DFT results

1. O_i near the Al2SiO5/GaN(0001) interface, 5.4 Å into the GaN from interface 2, the N face, (000-1), of GaN against Al2SiO5, bonded to 4 Ga at charge +2, bonded to 3 Ga at charge -2: DFT (r2SCAN) (remark: one site in one model; a metastable level in HSE06; the same calculation in HSE06 missed its lab check) Et − Ev (-1/-2), GaN 1.64 eV
2. a Ga dangling bond (backed by three N) with added SH near the interface of SiO2 on the polar faces of GaN, 0.6 Å into the GaN from interface 1, the Ga face, (0001), of GaN against SiO2: TASK (remark: one site in one model; one charge is only metastable; a lower structure may be missing; the passivant also bonds to other atoms; a nearby site is lower; a lower state of another sort isn't counted; its depth differs with its charge; the same calculation in HSE06 missed its lab check) Et − Ev (+2/0), GaN -0.18 eV, Et − Ev (+1/0), GaN -0.64 eV